{"compound": "Sr3Au4Ge4", "space_group": "No. 71", "method": "DFT (r2SCAN)", "volume-normalized absorption cross section of a small nanosphere in water (400–700 nm) [μm²/μm³]": 21, "volume-normalized absorption cross section of a small nanosphere in water (700–1350 nm) [μm²/μm³]": 9.0}
{"compound": "HfCu4Zn4", "space_group": "I4/mmm", "method": "DFT (r2SCAN)", "mean Bader effective charge QB of Hf [e]": 1.53, "mean Bader effective charge QB of Cu [e]": -0.39, "mean Bader effective charge QB of Zn [e]": 0.01}
{"compound": "BVO", "space_group": "No. 60", "method": "DFT (r2SCAN)", "shear modulus μ [GPa]": 36.9, "modulus of elasticity [GPa]": 97.3, "Poisson's ratio σ": 0.32, "crystallographic density Dx [g/cm3]": 6.74, "inverse volume compressibility [GPa]": 87.0, "universal anisotropy factor AU": 0.93, "expt.": "density = 6.63 g/cm³ (pucherite, calculated from unit cell, X-ray); BiVO4 (C2/c): bulk modulus = 150 GPa"}
{"compound": "MgZn2In", "space_group": "No. 38", "method": "DFT (r2SCAN)", "bare intraband plasma frequency ħω_p [eV]": 8.15, "smallest principal value of unscreened ħω_p [eV]": 6.62, "lowest plasmon frequency [eV]": 11.59, "Q_LSP (−ε′/ε″) at 633 nm": 0.99, "opaque-surface solar absorptance α_sol [%]": 19, "visible transmittance T_vis at a film thickness of 10 nm [%]": 11}
{"compound": "Sr2LuSbO6", "space_group": "No. 148", "method": "DFT (r2SCAN)", "average Bader volume of Sr [Å^3]": 16.6, "average Bader volume of Lu [Å^3]": 11.3, "average Bader volume of Sb [Å^3]": 8.7, "average Bader volume of O [Å^3]": 14.1}
{"compound": "Ba3Ga2Ge2", "space_group": "C2/m", "method": "DFT (r2SCAN)", "occupation n_5p per Ba atom": 6.0, "Ba 5p-band center vs. EF (occupied states) [eV]": -13.88, "occupation n_4s per Ga atom": 1.3, "Ga 4s-band center vs. EF (occupied states) [eV]": -6.13, "occupation n_4p per Ga atom": 2.5, "Ga 4p-band center vs. EF (occupied states) [eV]": -2.29}
{"compound": "Nb2V3Mo2", "space_group": "No. 166", "method": "DFT (r2SCAN)", "Vzz at the Nb nucleus [×10²¹ V/m²]": -1.61, "ηQ(Nb)": 0.87, "Nb quadrupolar coupling constant CQ (absolute value) [MHz]": 12.4, "maximum niobium nuclear quadrupole resonance (NQR) frequency [MHz]": 1.94, "Vzz at the Mo nucleus [×10²¹ V/m²]": -1.12, "ηQ(Mo)": 0.46}
{"compound": "Y4AuSe3", "space_group": "No. 65", "method": "DFT (r2SCAN)", "ħω_p [eV]": 2.95, "RMS Fermi velocity [×10⁵ m/s]": 3.75, "ρλ [×10⁻¹⁶ Ω m²]": 23.7, "minimum plasma frequency [eV]": 2.59, "largest principal plasma frequency [eV]": 3.13, "resistivity scaling figure of merit ρλ for the best axis [×10⁻¹⁶ Ω m²]": 21.4}
{"compound": "C4H16Cl4N2O2Pd", "space_group": "No. 14", "method": "r²SCAN+rVV10", "ΔHf [eV atom⁻¹]": -0.6}
{"compound": "ScFe6P4", "space_group": "No. 187", "method": "DFT (r2SCAN)", "density of electronic states at εF [per eV per atom]": 0.52}
{"compound": "Rb2CeBr4F2", "space_group": "No. 12", "method": "r²SCAN+rVV10", "effective mass of holes at an angle of 22° to [101] [m_0]": 0.76, "effective mass of holes at an angle of 17° to [10−1] [m_0]": 7.4, "mh* (∥ b) [m_0]": 9.3}
{"compound": "BaAg3S3", "space_group": "No. 176", "method": "r²SCAN+rVV10", "(ρλ)_max (worst transport axis) [×10⁻¹⁶ Ω m²]": 121}
{"compound": "C6H10S2", "space_group": "No. 14", "method": "r²SCAN+rVV10 shifted to the HSE06 gap", "long-wavelength limit of the optical refractive index n∞": 1.77, "high-frequency dielectric constant ε∞": 3.15, "RI at 589 nm": 1.81, "Δn(λ → ∞)": 0.156, "birefringence at 589 nm": 0.176, "Abbe number": 28}
{"compound": "Y2Cu2SnSi", "space_group": "No. 187", "method": "DFT (r2SCAN)", "reflectivity for light of wavelength 450 nm [%]": 31, "reflectivity for light of wavelength 550 nm [%]": 46, "reflectivity for light of wavelength 633 nm [%]": 59, "reflectivity for light of wavelength 650 nm [%]": 62}
{"compound": "BaCaPt2Zn2", "space_group": "No. 164", "method": "DFT (r2SCAN)", "(ρλ)_max (worst transport axis) [×10⁻¹⁶ Ω m²]": 60.0}
{"compound": "BaSrPt10", "space_group": "No. 47", "method": "DFT (r2SCAN)", "reflectivity for light of wavelength 450 nm [%]": 62, "reflectivity for light of wavelength 550 nm [%]": 64, "reflectivity for light of wavelength 633 nm [%]": 62, "reflectivity for light of wavelength 650 nm [%]": 62}